Computed values

## hexagonal SnNi in P6$_{3}$/mmc, #194
HSE06 results
density of states within about 0.4 eV of the Fermi level: 0.345 states/eV per atom